According to GGA-PBEsol, MgHfCuZn (F-43m, cubic) has a mean atomic volume of 16.1 Å³ per atom.